Calculated properties

GaN, nearest-neighbor Ge$_{\mathrm{Ga}}$–N$_{\mathrm{i}}$ pair, charge +1, spin 1/2, about C1 symmetry, nucleus: N with 1 N at 1.33 Å and 2 Ga at 1.89 to 1.90 Å, part of the defect and with the most spin
functional: HSE06
¹⁴N A-tensor eigenvalue of smallest magnitude: -6.30 MHz
intermediate-magnitude principal value of the ¹⁴N hyperfine tensor: -7.57 MHz
¹⁴N HFC tensor principal value of greatest magnitude: 77.7 MHz
core-polarization correction to the ¹⁴N Fermi-contact hyperfine coupling: -28.0 MHz

Si$_3$H$_8$* → SiH$_3$SiHSiH$_3$* + H* on a RuSi(110) slab (CsCl type, Ru/Si-terminated) with a preadsorbed Si coverage of 14.4 nm⁻², A = 0.97 nm²
functional: harmonic transition-state theory on r2SCAN+rVV10//rev-vdW-DF2
remark: the same calculation in rev-vdW-DF2 missed its lab check on clean surfaces' barriers; the surface itself rearranges
log10 of the rate constant of the forward reaction in s⁻¹ at 200 °C: 5.8
log10 of the rate constant of the forward reaction in s⁻¹ at 300 °C: 6.9
log10 of the rate constant of the forward reaction in s⁻¹ at 400 °C: 7.6
common logarithm of the rate constant of the back reaction in s⁻¹ per site, at 300 °C and unit coverages: 3.4
reactive sticking coefficient at 300 °C (log10): -5.6

4H-SiC(0001), with one OH on each top Si atom, ordered monolayer of the aminosilane C15H33NSi (O-H* + R-SiMe2(NMe2) → O-SiMe2R* + HNMe2, R = undec-10-enyl), 2.44 molecules per nm², 1 per cell
functional: rev-vdW-DF2
remark: this kind of calculation missed its lab check; on the hexagonally stacked one of this polytype's two terraces
monolayer thickness (top atom of the uncoated surface to top atom of the molecules, excluding H): 8.7 Å

amorphous In-Ga-O with In:Ga = 1:1, Ga atom (neighbours O at 1.82, 1.89 and 1.93 Å; H at 1.56 Å; nearest metal Ga at 2.88 Å; 1.56 Å from the defect) at an O vacancy with one H 3.0 Å away (charge +1; as H on metal; the missing O was bonded to 2 In and 2 Ga; the metals nearest to the vacant site are In at 2.2 Å, Ga at 2.4 Å, Ga at 2.4 Å, In at 2.8 Å and Ga at 3.4 Å)
functional: r2SCAN ΔSCF
remark: not checked against measurements; a learned potential made the glass; without the cell's charged background, about 0.2 eV higher per unit of positive charge
Ga 2p core-level shift (CLS) from the mean Ga binding energy in the pristine film: -0.14 eV

gas-phase oxidative addition of GeH$_4$ to Rh(CH$_2$CHCH$_2$)(CO)$_2$ to form RhH(CH$_2$CHCH$_2$)(GeH$_3$)(CO)$_2$
functional: ωB97X-D3(BJ)
remark: a species has a lower, rearranged form
reaction entropy ΔS$_r$ (298 K, 1 bar): -143.9 J/(mol K)
ΔZPE of reaction: 8.7 kJ mol⁻¹

a free-standing (110) film of 6 cation layers cut from rutile (P42/mnm) TiO2, 2×1 cell, bare, doped with 1 La for Ti and 1 F for O per 38 Å² cell, dopants in the second cation layer
functional: r2SCAN on r2SCAN+rVV10 geometries
remark: not checked against measurements
solution energy (taking up hexagonal La2O3 and HF and giving off rutile TiO2 and H2O): 0.568 eV per La
change in the vacuum level difference across the slab relative to the undoped slab (surface closer to the dopants minus surface farther away): 0.45 eV

ordered Hf$_{0.5}$Zr$_{0.5}$O$_2$ [Pc], nearest-neighbor Ta$_{\mathrm{Hf}}$–Y$_{\mathrm{Hf}}$ pair, ordered alloy, lowest-energy configuration for each charge state
functional: DD-r2SCAN
remark: not checked against measurements
lowest principal elastic dipole moment at charge 0 (positive sign: defect expands the lattice): 2.3 eV
intermediate eigenvalue of the elastic dipole tensor in charge state 0 (positive for lattice expansion): 5.1 eV
elastic dipole tensor, max. principal value (q = 0, > 0 for expansion): 7.3 eV

amorphous GeO$_2$ network, reaction Ge-O + CH3OH → Ge-OCH3 + H-O of one molecule with one Ge-O bond, mean from a sample of 3 typical bonds
functional: rev-vdW-DF2 on r2SCAN+rVV10 geometries
remark: the same calculation in r2SCAN+rVV10 missed its lab check on reaction energies; a learned potential made the glass; at some sites the attacked bond doesn't fully break
net reaction energy E$_{rxn}$ (reference: molecule in vacuum and empty glass matrix, negative values favorable): 0.45 eV

Q³ α-cristobalite SiO$_2$(101) surface (4.9 SiOH nm⁻²), band of the Si-O stretch of OH bonded to Si (the lower in wavenumber of 2 such; one mode per cell) at the reacting site before the step O-Mo(NMe2)3* → O-MoH(NMe2)2* + MeN=CH2 (earlier: Mo(NMe2)4 binds at O-H and loses NMe2 as HNMe2), simulation cell of 1.6 nm²
functional: PBEsol
mean bond length ⟨r⟩ of the stretching bonds: 1.643 Å

transition state for the gas-phase protolysis reaction Ta(CH$_3$)$_2$(OH)Cl$_2$ + H$_2$O → Ta(CH$_3$)(OH)$_2$Cl$_2$ + CH$_4$, singlet pathway
functional: ωB97X-D3(BJ)
incipient H–C bond distance: 1.42 Å
forming-bond H-C Mayer BO: 0.39

amorphous oxide with a metal composition of In:Ga:Zn = 2:3:1, O atom (neighbours Ga at 1.89 Å (which has 5 O), Zn at 2.11 Å (4 O), In at 2.11 Å (4 O), Zn at 2.13 Å (4 O); 3.5 Å from the defect) at an O vacancy holding one H (charge 0; as H on metal; the missing O was bonded to 1 In, 1 Ga and 1 Zn; nearest metals Ga at 1.9 Å, Zn at 2.0 Å, In at 2.1 Å, In at 3.2 Å and In at 3.2 Å)
functional: HSE06 on r2SCAN geometries
remark: not checked against measurements; a learned potential made the glass; it may ionize in a larger cell; this form is never the stable one in HSE06
¹⁷O a$_{iso}$: -42.1 MHz
principal ¹⁷O HFCC (smallest in magnitude): -32.0 MHz
principal ¹⁷O HFCC (middle in magnitude): -32.3 MHz
¹⁷O hyperfine principal value (largest in magnitude): -61.9 MHz

cubic TiN [Fm$\bar{3}$m], Bi dissolved, rich limits from the elemental reference phases or the onset of spontaneous vacancy formation, neglecting secondary compound phases
functional: PBEsol on r2SCAN geometries
remark: the same calculation in r2SCAN missed its lab check
Q (V_Ti mechanism, equilibrium, Ti-rich, from the most stable site): 5.76 eV
equilibrium E$_a$ for N-vacancy-assisted diffusion from the ground-state site, Ti-rich: 4.18 eV
equilibrium E$_a$ for Ti-vacancy-assisted diffusion from the ground-state site, N-rich: 3.23 eV
Q (V_N mechanism, equilibrium, N-rich, from the most stable site): 11.80 eV